Relaxed structures from a DFT study of Ge at the Σ11 (332)[1-10] symmetric tilt grain boundary in bcc Mo

They can include metastable forms and reference structures, such as a clean host or a free molecule. Learned potentials proposed many of the starting structures, and made any amorphous part.

A periodic cell (GeMo151), relaxed in r2SCAN with the first 24 atoms held:
152
Lattice="8.9117 5.225 0 -8.9117 5.225 0 0 0 25.9668" pbc="T T T"
Mo 0 1.098 0.653
Mo -4.456 6.323 0.653
Mo 0 6.323 0.653
Mo 4.456 6.323 0.653
Mo -6.684 4.911 0.96
Mo -2.228 4.911 0.96
Mo 2.228 4.911 0.96
Mo 6.684 4.911 0.96
Mo -4.456 3.46 1.868
Mo 0 3.46 1.868
Mo 4.456 3.46 1.868
Mo 0 8.685 1.868
Mo 0 0.848 24.099
Mo -4.456 6.073 24.099
Mo 0 6.073 24.099
Mo 4.456 6.073 24.099
Mo -2.228 2.299 25.007
Mo 2.228 2.299 25.007
Mo -2.228 7.524 25.007
Mo 2.228 7.524 25.007
Mo -4.456 3.711 25.314
Mo 0 3.711 25.314
Mo 4.456 3.711 25.314
Mo 0 8.936 25.314
Mo -2.228 2.024 2.459
Mo 2.227 2.027 2.456
Mo -2.229 7.254 2.456
Mo 2.229 7.252 2.457
Mo -4.458 5.809 3.149
Mo 0.003 0.583 3.152
Mo 0.002 5.809 3.15
Mo 4.453 5.807 3.152
Mo -6.684 4.396 3.786
Mo -2.227 4.399 3.791
Mo 2.228 4.397 3.787
Mo 6.685 4.396 3.79
Mo -4.454 2.968 4.497
Mo -0.003 2.969 4.495
Mo 4.456 2.964 4.489
Mo 0 8.19 4.49
Mo -2.227 1.54 5.139
Mo -2.227 6.763 5.138
Mo 2.24 1.543 5.155
Mo 2.22 6.769 5.156
Mo 0.006 0.116 5.813
Mo -4.459 5.333 5.821
Mo 0.005 5.333 5.822
Mo 4.452 5.339 5.812
Mo -2.225 3.901 6.5
Mo 2.226 3.905 6.489
Mo -2.226 9.134 6.482
Mo 2.232 9.129 6.491
Mo 0.003 2.485 7.165
Mo -4.431 7.715 7.181
Mo -0.021 7.716 7.179
Mo 4.459 7.709 7.166
Mo -6.688 6.269 7.844
Mo -2.228 6.261 7.837
Mo 2.236 6.267 7.844
Mo 6.686 6.264 7.844
Mo -4.463 4.846 8.488
Mo 0.013 4.846 8.489
Mo 4.444 4.86 8.476
Mo 0.016 10.086 8.477
Mo -2.224 3.425 9.201
Mo 2.231 3.412 9.209
Mo 2.23 8.637 9.207
Ge -2.225 8.65 9.268
Mo 0.01 2.014 9.831
Mo -4.482 7.208 9.828
Mo 0.032 7.206 9.827
Mo 4.452 7.239 9.829
Mo -2.224 5.803 10.508
Mo 6.687 5.84 10.54
Mo -6.685 5.779 10.555
Mo 2.236 5.779 10.555
Mo -4.456 4.339 11.11
Mo 0.006 4.339 11.11
Mo 4.532 4.336 11.065
Mo -0.069 9.56 11.065
Mo -2.226 2.925 12.014
Mo 2.231 2.888 12.064
Mo -2.226 8.146 12.097
Mo 2.227 8.111 12.062
Mo 0 1.487 12.329
Mo -4.45 6.711 12.325
Mo -0.003 6.711 12.328
Mo 4.457 6.712 12.326
Mo -4.46 4.138 13.634
Mo 0.002 4.139 13.633
Mo 4.428 4.139 13.603
Mo 0.027 9.365 13.603
Mo 6.683 5.542 13.943
Mo -6.671 5.566 13.973
Mo -2.228 5.559 13.954
Mo 2.216 5.566 13.971
Mo 0.001 1.784 14.836
Mo -4.455 7.017 14.832
Mo -0.002 7.017 14.833
Mo 4.455 7.008 14.834
Mo -2.228 3.205 15.433
Mo 2.224 3.209 15.443
Mo -2.227 8.436 15.419
Mo 2.232 8.434 15.443
Mo -4.451 4.652 16.13
Mo -0.002 4.652 16.13
Mo 4.457 4.651 16.121
Mo 0 9.876 16.121
Mo -6.684 6.061 16.766
Mo -2.229 6.063 16.761
Mo 2.227 6.062 16.766
Mo 6.683 6.057 16.758
Mo 0 2.262 17.471
Mo -4.452 7.491 17.469
Mo -0.001 7.492 17.469
Mo 4.457 7.488 17.471
Mo -2.228 3.686 18.123
Mo 2.228 3.689 18.123
Mo -2.229 8.913 18.121
Mo 2.227 8.914 18.123
Mo -4.455 5.114 18.8
Mo 0 5.115 18.799
Mo 4.457 5.114 18.799
Mo 0 10.339 18.799
Mo -2.228 1.315 19.471
Mo 2.228 1.316 19.472
Mo -2.228 6.54 19.471
Mo 2.228 6.541 19.472
Mo -4.456 2.739 20.145
Mo -0.001 2.739 20.145
Mo 4.456 2.739 20.143
Mo -0.001 7.963 20.143
Mo -6.684 4.167 20.824
Mo -2.227 4.168 20.823
Mo 2.228 4.167 20.823
Mo 6.684 4.167 20.822
Mo -0.001 0.364 21.47
Mo -4.457 5.59 21.471
Mo -0.001 5.59 21.471
Mo 4.454 5.589 21.47
Mo -2.228 1.794 22.18
Mo 2.229 1.794 22.18
Mo -2.228 7.02 22.18
Mo 2.228 7.019 22.181
Mo -4.456 3.201 22.817
Mo -0.001 3.201 22.817
Mo 4.456 3.202 22.817
Mo -0.002 8.427 22.818
Mo -6.685 4.648 23.51
Mo -2.229 4.647 23.511
Mo 2.227 4.647 23.511
Mo 6.683 4.648 23.51

A periodic cell (GeMo151), relaxed in r2SCAN with the first 24 atoms held:
152
Lattice="8.9117 5.225 0 -8.9117 5.225 0 0 0 25.9668" pbc="T T T"
Mo 0 1.098 0.653
Mo -4.456 6.323 0.653
Mo 0 6.323 0.653
Mo 4.456 6.323 0.653
Mo -6.684 4.911 0.96
Mo -2.228 4.911 0.96
Mo 2.228 4.911 0.96
Mo 6.684 4.911 0.96
Mo -4.456 3.46 1.868
Mo 0 3.46 1.868
Mo 4.456 3.46 1.868
Mo 0 8.685 1.868
Mo 0 0.848 24.099
Mo -4.456 6.073 24.099
Mo 0 6.073 24.099
Mo 4.456 6.073 24.099
Mo -2.228 2.299 25.007
Mo 2.228 2.299 25.007
Mo -2.228 7.524 25.007
Mo 2.228 7.524 25.007
Mo -4.456 3.711 25.314
Mo 0 3.711 25.314
Mo 4.456 3.711 25.314
Mo 0 8.936 25.314
Mo -2.229 2.032 2.456
Mo 2.228 2.034 2.464
Mo -2.23 7.258 2.462
Mo 2.228 7.257 2.458
Mo -4.456 5.813 3.15
Mo 0 0.589 3.151
Mo 0.002 5.813 3.151
Mo 4.456 5.811 3.153
Mo -6.685 4.405 3.785
Mo -2.226 4.405 3.786
Mo 2.226 4.406 3.788
Mo 6.688 4.406 3.788
Mo -4.455 2.971 4.497
Mo 0 2.974 4.498
Mo 4.458 2.976 4.494
Mo 0.001 8.199 4.497
Mo -2.225 1.556 5.145
Mo 2.228 1.552 5.14
Mo -2.222 6.778 5.14
Mo 2.233 6.781 5.146
Mo 0.014 0.127 5.835
Mo -4.453 5.34 5.811
Mo 4.458 5.343 5.819
Mo -0.009 5.352 5.833
Mo -6.687 3.922 6.489
Mo -2.219 3.924 6.49
Mo 2.228 3.929 6.487
Mo 6.692 3.93 6.488
Mo -4.452 7.725 7.116
Mo -0.002 2.494 7.169
Mo 0.011 7.72 7.168
Mo 4.462 7.703 7.174
Mo 2.229 6.304 7.842
Mo 6.691 6.305 7.842
Mo -6.653 6.308 7.874
Mo -2.25 6.308 7.873
Mo -4.451 4.833 8.461
Mo 4.462 4.836 8.51
Mo 0.01 4.869 8.495
Mo 0.002 10.094 8.495
Mo -2.219 3.438 9.2
Mo 2.199 3.469 9.192
Mo -2.188 8.694 9.192
Mo 2.232 8.663 9.2
Ge -4.451 7.234 9.738
Mo 0.001 2.037 9.845
Mo 0.009 7.262 9.844
Mo 4.461 7.262 9.837
Mo -6.702 5.82 10.535
Mo -2.195 5.82 10.534
Mo 2.237 5.819 10.533
Mo 6.69 5.818 10.531
Mo -4.448 4.424 11.092
Mo 0.001 4.399 11.125
Mo 4.462 4.391 11.106
Mo 0.014 9.623 11.126
Mo -2.225 2.951 12.005
Mo 2.224 2.956 12.012
Mo -2.213 8.182 12.01
Mo 2.234 8.172 12.004
Mo -0.002 1.536 12.345
Mo -4.449 6.747 12.323
Mo 0.013 6.761 12.346
Mo 4.462 6.771 12.325
Mo -4.461 4.14 13.615
Mo 0.003 4.117 13.637
Mo 4.454 4.13 13.611
Mo -0.006 9.343 13.638
Mo -6.68 5.54 13.93
Mo -2.234 5.537 13.929
Mo 2.228 5.535 13.937
Mo 6.682 5.535 13.937
Mo -4.459 6.982 14.844
Mo 0 1.751 14.864
Mo -0.008 6.976 14.864
Mo 4.453 6.987 14.851
Mo -2.234 3.191 15.428
Mo 2.232 3.188 15.432
Mo -2.236 8.412 15.432
Mo 2.228 8.416 15.43
Mo -4.457 4.637 16.123
Mo -0.001 4.633 16.133
Mo 4.454 4.635 16.12
Mo -0.002 9.858 16.134
Mo -6.684 6.044 16.766
Mo -2.234 6.044 16.766
Mo 2.226 6.045 16.765
Mo 6.68 6.044 16.765
Mo -0.001 2.251 17.476
Mo -4.458 7.477 17.474
Mo -0.001 7.475 17.476
Mo 4.455 7.475 17.471
Mo -2.232 3.674 18.121
Mo 2.227 3.674 18.122
Mo -2.233 8.899 18.122
Mo 2.227 8.899 18.121
Mo -4.457 5.102 18.802
Mo -0.001 5.102 18.801
Mo 4.455 5.103 18.798
Mo -0.001 10.327 18.802
Mo -6.686 6.529 19.474
Mo -2.229 6.528 19.474
Mo 2.227 6.529 19.473
Mo 6.682 6.529 19.473
Mo -4.458 2.73 20.145
Mo -0.002 2.73 20.146
Mo 4.454 2.73 20.143
Mo -0.002 7.955 20.146
Mo -6.685 4.159 20.823
Mo -2.228 4.159 20.824
Mo 2.228 4.159 20.823
Mo 6.683 4.158 20.823
Mo -0.003 0.358 21.473
Mo -4.458 5.582 21.473
Mo -0.001 5.583 21.473
Mo 4.453 5.582 21.472
Mo -2.228 1.788 22.18
Mo 2.228 1.789 22.181
Mo -2.228 7.014 22.181
Mo 2.228 7.014 22.181
Mo -4.458 3.198 22.817
Mo -0.001 3.198 22.817
Mo 4.455 3.197 22.817
Mo -0.001 8.423 22.817
Mo -6.684 4.644 23.512
Mo -2.229 4.643 23.512
Mo 2.228 4.643 23.512
Mo 6.683 4.643 23.513

A slab (GeMo151), relaxed in r2SCAN with the first 24 atoms held:
152
Lattice="8.9117 5.225 0 -8.9117 5.225 0 0 0 37.54" pbc="T T F"
Mo -0.002 0.821 16.909
Mo -4.458 6.046 16.909
Mo -0.002 6.046 16.909
Mo 4.454 6.046 16.909
Mo -2.23 2.281 17.808
Mo 2.226 2.281 17.808
Mo -2.23 7.506 17.808
Mo 2.226 7.506 17.808
Mo -4.458 3.699 18.123
Mo -0.002 3.699 18.123
Mo 4.454 3.699 18.123
Mo -0.002 8.924 18.123
Mo -0.002 1.111 19.419
Mo -4.458 6.336 19.419
Mo -0.002 6.336 19.419
Mo 4.454 6.336 19.419
Mo -6.686 4.928 19.713
Mo -2.23 4.928 19.713
Mo 2.226 4.928 19.713
Mo 6.682 4.928 19.713
Mo -4.458 3.476 20.641
Mo -0.002 3.476 20.641
Mo 4.454 3.476 20.641
Mo -0.002 8.701 20.641
Mo -4.458 4.201 6.487
Mo -0.002 4.201 6.487
Mo 4.454 4.201 6.487
Mo -0.002 9.426 6.487
Mo -6.687 5.542 7.046
Mo -2.231 5.542 7.046
Mo 2.225 5.542 7.046
Mo 6.681 5.542 7.046
Mo -0.002 1.809 7.62
Mo -4.458 7.034 7.62
Mo -0.002 7.034 7.62
Mo 4.454 7.034 7.62
Mo -2.228 3.156 8.18
Mo 2.228 3.156 8.18
Mo -2.228 8.381 8.18
Mo 2.228 8.381 8.18
Mo -4.457 4.623 8.91
Mo -0.001 4.623 8.91
Mo 4.455 4.623 8.91
Mo -0.001 9.848 8.91
Mo -6.685 6.012 9.569
Mo -2.229 6.012 9.569
Mo 2.226 6.012 9.569
Mo 6.683 6.012 9.569
Mo 0 2.245 10.252
Mo -4.456 7.47 10.252
Mo 0 7.47 10.252
Mo 4.456 7.47 10.252
Mo -2.231 3.655 10.927
Mo 2.225 3.655 10.927
Mo -2.23 8.88 10.927
Mo 2.225 8.88 10.927
Mo -4.457 5.085 11.63
Mo -0.001 5.085 11.63
Mo 4.455 5.085 11.63
Mo -0.001 10.31 11.63
Mo -6.686 6.517 12.287
Mo -2.231 6.517 12.287
Mo 2.226 6.517 12.287
Mo 6.681 6.517 12.287
Mo -4.459 2.721 12.956
Mo -0.003 2.721 12.956
Mo 4.453 2.721 12.955
Mo -0.003 7.946 12.956
Mo -6.686 4.14 13.64
Mo -2.23 4.14 13.64
Mo 2.226 4.139 13.64
Mo 6.682 4.14 13.64
Mo -0.003 0.336 14.276
Mo -4.459 5.561 14.276
Mo -0.003 5.561 14.276
Mo 4.453 5.561 14.276
Mo -2.23 1.766 14.979
Mo 2.225 1.766 14.979
Mo -2.23 6.992 14.979
Mo 2.226 6.991 14.979
Mo -4.459 3.174 15.62
Mo -0.003 3.174 15.62
Mo 4.453 3.174 15.621
Mo -0.003 8.399 15.62
Mo -6.687 4.621 16.31
Mo -2.231 4.622 16.31
Mo 2.225 4.622 16.311
Mo 6.681 4.621 16.311
Mo -2.231 2.044 21.227
Mo 2.223 2.044 21.223
Mo -2.229 7.268 21.222
Mo 2.225 7.269 21.227
Mo -0.002 0.598 21.922
Mo -4.46 5.821 21.92
Mo -0.004 5.823 21.923
Mo 4.452 5.824 21.918
Mo -6.687 4.415 22.561
Mo -2.23 4.415 22.561
Mo 2.225 4.414 22.56
Mo 6.683 4.414 22.561
Mo -4.458 2.982 23.265
Mo -0.003 2.983 23.262
Mo 4.454 2.984 23.253
Mo -0.003 8.209 23.262
Mo -2.232 1.562 23.897
Mo 2.23 1.564 23.902
Mo -2.233 6.787 23.902
Mo 2.227 6.787 23.898
Mo 0.001 0.144 24.584
Mo -4.459 5.364 24.587
Mo -0.002 5.369 24.585
Mo 4.454 5.364 24.583
Mo -6.687 3.934 25.251
Mo -2.228 3.936 25.252
Mo 2.223 3.936 25.254
Mo 6.683 3.936 25.256
Mo -0.003 2.505 25.907
Mo -4.456 7.734 25.915
Mo 0 7.731 25.906
Mo 4.456 7.73 25.92
Mo -6.684 6.295 26.62
Mo -2.23 6.295 26.619
Mo 2.228 6.301 26.615
Mo 6.682 6.301 26.612
Mo -4.456 4.879 27.28
Mo -0.009 4.892 27.3
Mo 4.455 4.877 27.3
Mo 0.01 10.115 27.301
Mo -2.229 3.434 27.973
Mo 2.21 3.436 27.967
Mo -2.209 8.662 27.966
Mo 2.227 8.658 27.971
Mo -4.455 7.273 28.522
Mo -0.005 2.036 28.62
Mo 4.458 7.24 28.631
Mo 0.003 7.26 28.621
Mo -6.622 5.835 29.396
Mo -2.289 5.835 29.397
Mo 2.236 5.8 29.356
Mo 6.677 5.798 29.353
Mo -4.457 4.423 29.918
Mo 4.457 4.404 29.93
Mo -0.006 4.472 29.917
Mo 0.004 9.697 29.916
Mo -2.217 2.965 30.49
Mo 2.156 2.979 30.483
Mo -2.158 8.205 30.485
Mo 2.216 8.189 30.488
Mo -0.032 1.629 31.049
Mo 4.456 6.836 31.046
Ge -4.457 6.868 31.11
Mo 0.022 6.857 31.05

A slab (GeMo151), relaxed in r2SCAN with the first 24 atoms held:
152
Lattice="8.9117 5.225 0 -8.9117 5.225 0 0 0 37.54" pbc="T T F"
Mo -0.002 0.821 16.909
Mo -4.458 6.046 16.909
Mo -0.002 6.046 16.909
Mo 4.454 6.046 16.909
Mo -2.23 2.281 17.808
Mo 2.226 2.281 17.808
Mo -2.23 7.506 17.808
Mo 2.226 7.506 17.808
Mo -4.458 3.699 18.123
Mo -0.002 3.699 18.123
Mo 4.454 3.699 18.123
Mo -0.002 8.924 18.123
Mo -0.002 1.111 19.419
Mo -4.458 6.336 19.419
Mo -0.002 6.336 19.419
Mo 4.454 6.336 19.419
Mo -6.686 4.928 19.713
Mo -2.23 4.928 19.713
Mo 2.226 4.928 19.713
Mo 6.682 4.928 19.713
Mo -4.458 3.476 20.641
Mo -0.002 3.476 20.641
Mo 4.454 3.476 20.641
Mo -0.002 8.701 20.641
Mo -4.458 4.2 6.487
Mo -0.002 4.2 6.487
Mo 4.454 4.2 6.487
Mo -0.002 9.425 6.487
Mo -6.686 5.541 7.046
Mo -2.231 5.541 7.046
Mo 2.225 5.541 7.046
Mo 6.681 5.541 7.046
Mo -0.002 1.808 7.62
Mo -4.458 7.033 7.62
Mo -0.002 7.033 7.62
Mo 4.454 7.033 7.62
Mo -2.228 3.155 8.18
Mo 2.228 3.155 8.18
Mo -2.228 8.38 8.18
Mo 2.228 8.38 8.18
Mo -4.457 4.622 8.91
Mo -0.001 4.622 8.91
Mo 4.455 4.622 8.91
Mo -0.001 9.847 8.91
Mo -6.685 6.011 9.569
Mo -2.229 6.011 9.569
Mo 2.227 6.011 9.569
Mo 6.683 6.011 9.569
Mo 0 2.244 10.252
Mo -4.456 7.469 10.252
Mo 0 7.469 10.252
Mo 4.456 7.469 10.252
Mo -2.23 3.654 10.927
Mo 2.226 3.654 10.927
Mo -2.23 8.879 10.927
Mo 2.225 8.879 10.927
Mo -4.457 5.084 11.63
Mo -0.001 5.084 11.63
Mo 4.455 5.084 11.63
Mo -0.001 10.309 11.63
Mo -6.686 6.516 12.287
Mo -2.23 6.516 12.287
Mo 2.226 6.516 12.287
Mo 6.681 6.516 12.287
Mo -4.458 2.72 12.956
Mo -0.003 2.72 12.956
Mo 4.453 2.72 12.956
Mo -0.003 7.945 12.956
Mo -6.685 4.139 13.64
Mo -2.23 4.139 13.64
Mo 2.226 4.139 13.64
Mo 6.682 4.139 13.64
Mo -0.003 0.335 14.276
Mo -4.459 5.56 14.276
Mo -0.003 5.56 14.276
Mo 4.453 5.56 14.276
Mo -2.23 1.765 14.979
Mo 2.225 1.766 14.979
Mo -2.23 6.99 14.979
Mo 2.226 6.99 14.979
Mo -4.459 3.173 15.62
Mo -0.003 3.173 15.62
Mo 4.453 3.173 15.619
Mo -0.003 8.398 15.619
Mo -6.687 4.621 16.311
Mo -2.231 4.621 16.311
Mo 2.225 4.621 16.31
Mo 6.681 4.621 16.311
Mo -2.231 2.047 21.222
Mo 2.225 2.046 21.23
Mo -2.231 7.268 21.227
Mo 2.225 7.271 21.231
Mo -0.004 0.598 21.921
Mo -4.46 5.822 21.921
Mo -0.002 5.822 21.921
Mo 4.453 5.823 21.921
Mo -6.686 4.414 22.56
Mo -2.229 4.413 22.562
Mo 2.225 4.414 22.561
Mo 6.682 4.417 22.551
Mo -4.457 2.982 23.266
Mo -0.006 2.983 23.266
Mo 4.457 2.987 23.27
Mo -0.008 8.211 23.271
Mo -2.23 1.56 23.903
Mo 2.223 1.564 23.901
Mo -2.23 6.787 23.898
Mo 2.23 6.789 23.902
Mo 0 0.141 24.584
Mo -4.462 5.365 24.584
Mo 0 5.365 24.586
Mo 4.452 5.366 24.585
Mo -6.684 3.937 25.253
Mo -2.231 3.939 25.26
Mo 2.221 3.937 25.253
Mo 6.681 3.937 25.261
Mo -0.006 2.506 25.92
Mo -4.463 7.724 25.899
Mo 0.004 7.726 25.899
Mo 4.46 7.732 25.921
Mo -6.681 6.298 26.62
Mo -2.231 6.296 26.596
Mo 2.221 6.3 26.62
Mo 6.682 6.299 26.618
Mo -4.455 4.882 27.298
Mo -0.003 4.883 27.297
Mo 4.447 4.888 27.286
Mo 0.007 10.112 27.287
Mo -2.23 8.667 27.892
Mo -2.229 3.427 27.983
Mo 2.223 3.432 27.976
Mo 2.23 8.656 27.976
Mo -0.007 2.026 28.635
Mo 4.461 7.25 28.635
Mo -4.421 7.275 28.615
Mo -0.041 7.274 28.616
Mo -6.661 5.811 29.366
Mo -2.231 5.781 29.364
Mo 2.204 5.812 29.367
Mo 6.683 5.751 29.355
Mo 4.443 4.422 29.907
Mo -4.457 4.456 29.939
Mo -0.003 4.456 29.939
Mo 0.011 9.65 29.911
Mo -2.232 2.959 30.511
Mo 2.231 2.952 30.496
Mo 2.222 8.174 30.494
Ge -2.228 8.31 30.637
Mo -0.008 1.614 31.047
Mo 4.459 6.84 31.048
Mo -4.457 6.877 31.025
Mo -0.004 6.873 31.026
